Computed values

| Compound | Space group | System | Method | Remark | Isotropic hyperfine constant a(²⁵Mg) [MHz] | Anisotropic ²⁵Mg hyperfine coupling constant b (A∥ = a + 2b) [MHz] |
|---|---|---|---|---|---|---|
| magnesia | - | (v_O + v_O) complex, charge +1, spin 1/2, about D2h symmetry, nucleus: Mg with 5 O at 2.03 to 2.10 Å, with the most spin, mean of 4 alike | DD-PBE0 on HSE06 geometries | the isotropic part lacks core polarization | -10.9 | -1.23 |
| beta-trisilicon tetranitride | - | (Mg_Si + v_N) complex, charge 0, spin 1/2, on the N site with 3 Si at a mean 1.73 Å, about Cs symmetry, nucleus: Mg with 3 N at 1.93 to 1.94 Å, part of the defect, 3.2 Å from the atom with the most spin | r2SCAN on HSE06 geometries | this charge is never the stable one; the isotropic part lacks core polarization | -8.16 | -1.55 |
| diamond (carbon) | - | Mg_C, charge -1, spin 1/2, about C3v symmetry, nucleus: Mg with 12 C at 1.83 to 2.57 Å, part of the defect, 1.88 Å from the atom with the most spin | DD-PBE0 on HSE06 geometries | the isotropic part lacks core polarization | 9.09 | -7.09 |
| tetragonal strontium titanium oxide | I4/mcm | Mg_Ti, charge -1, spin 1/2, about C1 symmetry, nucleus: Mg with 6 O at 2.02 to 2.10 Å, part of the defect, 2.1 Å from the atom with the most spin | HSE06 | this charge is never the stable one; some of the distortion may be the host's own; the isotropic part lacks core polarization | 0.69 | -0.44 |
| quartz (silicon dioxide) | P3221 | (Mg_Si + F_i) complex, charge -2, spin 1/2, about C1 symmetry, nucleus: Mg with 4 O at 1.89 to 2.19 Å and 1 F at 2.09 Å, part of the defect, 2.19 Å from the atom with the most spin | DD-PBE0 on HSE06 geometries | the isotropic part lacks core polarization | 1.11 | -0.53 |
| rutile titania | - | Mg_Ti, charge -1, spin 1/2, about Cs symmetry, nucleus: Mg with 6 O at 2.03 to 2.08 Å, part of the defect, 2.08 Å from the atom with the most spin | HSE06 | this charge is never the stable one; the isotropic part lacks core polarization | 2.21 | -0.27 |
| zinc(II) oxide | - | (Mg_Zn + v_Zn) complex, charge 0, spin 1, about C1 symmetry, nucleus: Mg with 4 O at 1.89 to 1.98 Å, part of the defect, 3.33 Å from the atom with the most spin | DD-PBE0 on HSE06 geometries | the isotropic part lacks core polarization | 0.13 | -0.05 |
| bixbyite indium sesquioxide | - | (F_O + Mg_In) complex, charge +1, spin 1/2, on the In site with 6 O at a mean 2.18 Å, about C1 symmetry, nucleus: Mg with 5 O at 2.07 to 2.22 Å and 1 F at 2.14 Å, part of the defect, 2.22 Å from the atom with the most spin | HSE06 | the isotropic part lacks core polarization | 1.75 | -0.22 |
| monoclinic hafnium dioxide | P21/c | (Mg_Hf + N_O) complex, charge +2, spin 1/2, on the O site with 3 Hf at a mean 2.08 Å, about C1 symmetry, nucleus: Mg with 4 O at 1.93 to 2.02 Å and 1 N at 2.03 Å, part of the defect, 2.03 Å from the atom with the most spin | DD-PBE0 on HSE06 geometries | the isotropic part lacks core polarization | -12.3 | -1.57 |
| rutile SnO2 | P42/mnm | Mg on Sn's site, charge -1, spin 1/2, about Cs symmetry, nucleus: Mg with 6 O at 2.02 to 2.20 Å, part of the defect, 2.2 Å from the atom with the most spin | PBEsol on HSE06 geometries | the isotropic part lacks core polarization | 1.52 | -0.11 |